DFT results

polar orthorhombic Hf0.5Zr0.5O2 (space group 29) with a cation-site Ce fraction of 12.5%, (111) thin film, in-plane biaxial strain +2%, one Hf14Zr14Ce4O64 quasirandom supercell, homogeneous ferroelectric switching along the Pbcm path in which O²⁻ penetrates the cation planes; LDA (remark: the same calculation in r2SCAN+rVV10 missed its lab check; real films switch at far lower fields); Ec (intrinsic, max. path slope, forward): 16.3 MV/cm; intrinsic coercive field from max. dE/dP along the path, backward switching: 16.7 MV/cm
Al- and W-codoped o-HfO2 (Pca2₁), Al at 6.25% and W at 3.12% of the cation sublattice, fully relaxed at zero stress, one Hf29Al2WO64 special quasirandom structure, uniform switching path that exchanges the polar and spacer layers; r2SCAN+rVV10 (remark: this method missed its lab check; real films switch at far lower fields); Ec (intrinsic, max. path slope, forward): 9.1 MV/cm; intrinsic coercive field from max. dE/dP along the path, backward switching: 10.4 MV/cm
Y- and Mo-codoped o-Hf0.5Zr0.5O2 (Pca2₁), Y at 12.5% and Mo at 6.25% of the cation sublattice, stress-free, single Hf13Zr13Y4Mo2O64 special quasirandom structure, collective polarization reversal through the Pbcm intermediate with oxygen crossing the cation planes; PBEsol (remark: the same calculation in r2SCAN+rVV10 missed its lab check; real films switch at far lower fields); Ec (intrinsic, max. path slope, forward): 17.8 MV/cm; intrinsic coercive field from max. dE/dP along the path, backward switching: 18.0 MV/cm
Sr-doped polar orthorhombic HfO2 (Pca2₁) with Sr on 6.25% of cation sites and charge-compensating vacancies on 3.12% of O sites, (001) epitaxial film, biaxial strain of 0%, alloy modelled by one Hf30Sr2O62 SQS, spatially uniform switching where the spacer layers turn polar and the polar layers turn into spacers; LDA (remark: the same calculation in r2SCAN+rVV10 missed its lab check; real films switch at far lower fields); Ec (intrinsic, max. path slope, forward): 8.3 MV/cm; intrinsic coercive field from max. dE/dP along the path, backward switching: 5.0 MV/cm
polar orthorhombic (Pca21) ZrO2 with La on 3.12% of the cation sites and H on 1.56% of the anion sites, stress-free, one quasi-random Zr31LaO63H cell, uniform polarization reversal with oxygen crossing the cation planes, through Pbcm; LDA (remark: the same calculation in r2SCAN+rVV10 missed its lab check; real films switch at far lower fields); Ec (intrinsic, max. path slope, forward): 14.2 MV/cm; intrinsic coercive field from max. dE/dP along the path, backward switching: 14.3 MV/cm
Sr-doped polar orthorhombic HfO2 (Pca2₁) with Sr on 3.12% of cation sites and charge-compensating vacancies on 1.56% of O sites, (001) epitaxial film, biaxial strain of +2%, alloy modelled by one Hf31SrO63 SQS, spatially uniform switching where the spacer layers turn polar and the polar layers turn into spacers; LDA (remark: the same calculation in r2SCAN+rVV10 missed its lab check; real films switch at far lower fields); Ec (intrinsic, max. path slope, forward): 20.5 MV/cm; intrinsic coercive field from max. dE/dP along the path, backward switching: 16.0 MV/cm
polar orthorhombic ZrO2 (No. 29) with 3.12% of the anions replaced by N and 1.56% of the O sites vacant to balance charge, (001) thin film, ε_biaxial = 0%, Zr32O61N2 supercell, coherent switching via Pbcm with oxygen passing through the cation layers; r2SCAN+rVV10 (remark: this method missed its lab check; real films switch at far lower fields); Ec (intrinsic, max. path slope, forward): 15.6 MV/cm; intrinsic coercive field from max. dE/dP along the path, backward switching: 14.6 MV/cm
polar orthorhombic (Pca21) ZrO2 with La on 3.12% of the cation sites, Sc on 3.12% of the cation sites and compensating vacancies on 1.56% of the O sites, stress-free, one quasi-random Zr30LaScO63 cell, uniform polarization reversal with oxygen crossing the cation planes, through Pbcm; r2SCAN+rVV10 (remark: this method missed its lab check; real films switch at far lower fields); Ec (intrinsic, max. path slope, forward): 14.1 MV/cm; intrinsic coercive field from max. dE/dP along the path, backward switching: 14.3 MV/cm
Zn,O-codoped wurtzite Al0.67Sc0.33N with 4.17% of the cation sites occupied by Zn and 4.17% of the anion sites by O, unstressed, one Al30Sc16Zn2N46O2 SQS, uniform polarity inversion across the flat-layer hexagonal state; LDA (remark: the same calculation in r2SCAN+rVV10 missed its lab check; real films switch at far lower fields); Ec (intrinsic, max. path slope, forward): 8.1 MV/cm; intrinsic coercive field from max. dE/dP along the path, backward switching: 8.2 MV/cm
polar orthorhombic (Pca21) HfO2 with Mg on 6.25% of the cation sites and W on 6.25% of the cation sites, stress-free, one quasi-random Hf28Mg2W2O64 cell, uniform polarization reversal with oxygen crossing the cation planes, through Pbcm; LDA (remark: the same calculation in r2SCAN+rVV10 missed its lab check; real films switch at far lower fields); Ec (intrinsic, max. path slope, forward): 18.0 MV/cm; intrinsic coercive field from max. dE/dP along the path, backward switching: 17.3 MV/cm
Ba- and Ta-codoped o-Hf0.5Zr0.5O2 (Pca2₁), Ba at 6.25% and Ta at 12.5% of the cation sublattice, fully relaxed at zero stress, one Hf13Zr13Ta4Ba2O64 special quasirandom structure, uniform switching path that exchanges the polar and spacer layers; PBEsol (remark: the same calculation in r2SCAN+rVV10 missed its lab check; another path to the same state is lower; real films switch at far lower fields); Ec (intrinsic, max. path slope, forward): 11.1 MV/cm; intrinsic coercive field from max. dE/dP along the path, backward switching: 9.3 MV/cm
La-doped polar orthorhombic HfO2 (Pca2₁) with La on 6.25% of cation sites and charge-compensating vacancies on 1.56% of O sites, (111) film with εxx = εyy = -2% in the film plane, one Hf30La2O63 SQS supercell, all polar units switched together via the tetragonal phase; r2SCAN+rVV10 (remark: this method missed its lab check; real films switch at far lower fields); Ec (intrinsic, max. path slope, forward): 9.4 MV/cm; intrinsic coercive field from max. dE/dP along the path, backward switching: 6.7 MV/cm
GaN (wurtzite), Zn content 8.33% and Si content 8.33% of cation sites, ε = 0% (biaxial), (0001) film, Ga40Zn4Si4N48 SQS supercell, collective wurtzite-to-wurtzite inversion via the layered-hexagonal geometry; PBEsol (remark: the same calculation in r2SCAN+rVV10 missed its lab check; real films switch at far lower fields); Ec (intrinsic, max. path slope, forward): 42.7 MV/cm; intrinsic coercive field from max. dE/dP along the path, backward switching: 42.0 MV/cm
wurtzite AlN with Zn on 16.7% of the cation sites and Zr on 16.7% of the cation sites, (0001) film at +1% biaxial strain, one quasi-random Al32Zn8Zr8N48 cell, uniform polarization reversal through the layered hexagonal structure; r2SCAN+rVV10 (remark: this method missed its lab check; real films switch at far lower fields); Ec (intrinsic, max. path slope, forward): 23.5 MV/cm; intrinsic coercive field from max. dE/dP along the path, backward switching: 23.1 MV/cm
polar orthorhombic (Pca21) HfO2 with Sc on 12.5% of the cation sites and W on 6.25% of the cation sites, stress-free, one quasi-random Hf26Sc4W2O64 cell, uniform polarization reversal with oxygen crossing the cation planes, through Pbcm; LDA (remark: the same calculation in r2SCAN+rVV10 missed its lab check; real films switch at far lower fields); Ec (intrinsic, max. path slope, forward): 20.0 MV/cm; intrinsic coercive field from max. dE/dP along the path, backward switching: 21.0 MV/cm
polar o-phase of Hf0.5Zr0.5O2 (Pca2₁), (101) film with εxx = εyy = +2% in the film plane, one Hf16Zr16O64 SQS supercell, all polar units switched together via the tetragonal phase; LDA (remark: the same calculation in r2SCAN+rVV10 missed its lab check; the tetragonal structure is distorted; real films switch at far lower fields); Ec (intrinsic, max. path slope, forward): 10.9 MV/cm; intrinsic coercive field from max. dE/dP along the path, backward switching: 10.9 MV/cm
ZrO2:(Sc,Cl) in the polar Pca2₁ phase, 6.25% cation-site Sc and 3.12% anion-site Cl, fully relaxed at zero stress, one Zr30Sc2O62Cl2 special quasirandom structure, uniform switching path that exchanges the polar and spacer layers; PBEsol (remark: the same calculation in r2SCAN+rVV10 missed its lab check; real films switch at far lower fields); Ec (intrinsic, max. path slope, forward): 10.0 MV/cm; intrinsic coercive field from max. dE/dP along the path, backward switching: 1.6 MV/cm
Lu-doped polar orthorhombic Hf0.5Zr0.5O2 (Pca2₁) with Lu on 6.25% of cation sites and charge-compensating vacancies on 1.56% of O sites, (001) epitaxial film, biaxial strain of 0%, alloy modelled by one Hf15Zr15Lu2O63 SQS, spatially uniform switching where the spacer layers turn polar and the polar layers turn into spacers; LDA (remark: the same calculation in r2SCAN+rVV10 missed its lab check; real films switch at far lower fields); Ec (intrinsic, max. path slope, forward): 10.3 MV/cm; intrinsic coercive field from max. dE/dP along the path, backward switching: 9.0 MV/cm
wurtzite ZnO with Cd on 8.33% of the cation sites, (0001) film at -1% biaxial strain, one quasi-random Zn44Cd4O48 cell, uniform polarization reversal through the layered hexagonal structure; LDA (remark: the same calculation in r2SCAN+rVV10 missed its lab check; real films switch at far lower fields); Ec (intrinsic, max. path slope, forward): 43.6 MV/cm; intrinsic coercive field from max. dE/dP along the path, backward switching: 42.9 MV/cm
vacancy-compensated Na-doped wurtzite ZnO (Na on 8.33% of cation sites, vacancies on 4.17% of O sites), unstressed, one Zn44Na4O46 SQS, uniform polarity inversion across the flat-layer hexagonal state; r2SCAN+rVV10 (remark: this method missed its lab check; real films switch at far lower fields); Ec (intrinsic, max. path slope, forward): 15.2 MV/cm; intrinsic coercive field from max. dE/dP along the path, backward switching: 15.8 MV/cm
ZnO (wurtzite), Zr content 2.08% of cation sites, compensating cation vacancies 2.08% of cation sites, unstressed, one Zn46ZrO48 SQS, uniform polarity inversion across the flat-layer hexagonal state; r2SCAN (remark: the same calculation in r2SCAN+rVV10 missed its lab check; real films switch at far lower fields); Ec (intrinsic, max. path slope, forward): 15.1 MV/cm; intrinsic coercive field from max. dE/dP along the path, backward switching: 16.2 MV/cm
polar orthorhombic (Pca21) Hf0.5Zr0.5O2 with Al on 6.25% of the cation sites, Ti on 3.12% of the cation sites and compensating vacancies on 1.56% of the O sites, stress-free, one quasi-random Zr15Hf14Al2TiO63 cell, uniform polarization reversal with oxygen crossing the cation planes, through Pbcm; LDA (remark: the same calculation in r2SCAN+rVV10 missed its lab check; real films switch at far lower fields); Ec (intrinsic, max. path slope, forward): 17.1 MV/cm; intrinsic coercive field from max. dE/dP along the path, backward switching: 15.6 MV/cm
AlN (wurtzite), Mg content 8.33% and Si content 8.33% of cation sites, ε = -2% (biaxial), (0001) film, Al40Mg4Si4N48 SQS supercell, collective wurtzite-to-wurtzite inversion via the layered-hexagonal geometry; r2SCAN (remark: the same calculation in r2SCAN+rVV10 missed its lab check; real films switch at far lower fields); Ec (intrinsic, max. path slope, forward): 46.3 MV/cm; intrinsic coercive field from max. dE/dP along the path, backward switching: 45.9 MV/cm
polar orthorhombic (Pca21) HfO2 with Gd on 6.25% of the cation sites and F on 3.12% of the anion sites, stress-free, one quasi-random Hf30Gd2O62F2 cell, uniform polarization reversal with oxygen crossing the cation planes, through Pbcm; r2SCAN (remark: the same calculation in r2SCAN+rVV10 missed its lab check; real films switch at far lower fields); Ec (intrinsic, max. path slope, forward): 19.3 MV/cm; intrinsic coercive field from max. dE/dP along the path, backward switching: 18.8 MV/cm